Formula	Symmetry	System	Functional	Result	measured
orthorhombic La₂Ru₃Si₅	Ibam	-	DFT (r2SCAN)	density of states at the Fermi energy 0.26 per eV per atom	-
orthorhombic LaInS₃	Pnma	-	DFT (r2SCAN)	hull distance 20 meV per atom; cohesive energy 4.67 eV per atom; ρ_calc 5.23 g/cm3	LaInS3 (orthorhombic, Pbam): density 4.71 g/cm³ (X-ray density)
ErNiBC	P4/nmm	-	DFT (r2SCAN)	bulk modulus B_0 176 GPa	-
orthorhombic La₁₁Zn₄In₉	Cmmm	-	DFT (r2SCAN)	mean La Bader volume 25.9 Å3; mean Zn Bader volume 23.7 Å3; mean In Bader volume 34.0 Å3	-
tetragonal Ca₅RhAg₄	P4/mmm	-	DFT (r2SCAN)	bulk modulus B_0 45 GPa	-
orthorhombic TlSr₂CoO₅	Cmc2₁	-	r²SCAN+U	ΔE_f -1.97 eV per atom	-
tetragonal ScHf₅Ru₄	P4/mmm	-	DFT (r2SCAN)	main component V_zz of the EFG tensor at Sc 1.95 ×10²¹ V/m²; Sc quadrupolar asymmetry parameter η_Q 0.00; absolute value of eQV_zz/h at the scandium nucleus 10.4 MHz; highest-frequency Sc NQR line 2.22 MHz	-
cubic MnPtCuGa	F-43m	-	DFT (r2SCAN)	orbital-resolved DOS at E_F for Mn 3d (eV⁻¹ per Mn atom) 0.41; orbital-resolved DOS at E_F for Pt 5d (eV⁻¹ per Pt atom) 0.22; orbital-resolved DOS at E_F for Cu 3d (eV⁻¹ per Cu atom) 0.12; orbital-resolved DOS at E_F for Ga 4s (eV⁻¹ per Ga atom) 0.065; orbital-resolved DOS at E_F for Ga 4p (eV⁻¹ per Ga atom) 0.40	-
Na2TlOsBr8	P2/m	-	hybrid DFT (HSE06)	size of the largest magnetic moment inside any osmium atomic sphere 0.76 μ_B	-
Zr4C2As	Cmcm	-	DFT (r2SCAN)	number of electrons per f.u. not assigned to any atom 0.03	-
orthorhombic SrIrGe₂	Cmcm	-	DFT (r2SCAN)	main component V_zz of the EFG tensor at Sr -6.50 ×10²¹ V/m²; Sr quadrupolar asymmetry parameter η_Q 0.74; absolute value of eQV_zz/h at the strontium nucleus 48.0 MHz; highest-frequency Sr NQR line 7.62 MHz; main component V_zz of the EFG tensor at Ge 7.42 ×10²¹ V/m²; Ge quadrupolar asymmetry parameter η_Q 0.53	-
Sc2PtAlS	P4/nmm	-	DFT (r2SCAN)	3p-projected electron count per S site in the occupied bands 4.8; occupied S 3p band centre relative to E_F -5.26 eV	-
orthorhombic La₂IrPt	Amm2	iridium-193 Mössbauer spectra	DFT (r2SCAN)	Ir isomer shift δ (vs. Ir metal) 2.28 mm/s	-
Sc4PtGa3	P4/mmm	-	DFT (r2SCAN)	4p-projected electron count per Ga site in the occupied bands 2.4; occupied Ga 4p band centre relative to E_F -2.77 eV	-
monoclinic Au₃Zn₂Ga₂	C2/m	-	DFT (r2SCAN)	absolute value of eQV_zz/h at the gallium nucleus 13.0 MHz; highest-frequency Ga NQR line 6.86 MHz	-
monoclinic NaMnSn₂Cl₈	P2/m	-	r²SCAN+U+rVV10	mean Bader charge on sodium atoms 0.89 e; mean Bader charge on manganese atoms 1.48 e; mean Bader charge on tin atoms 1.50 e; mean Bader charge on chlorine atoms -0.67 e	-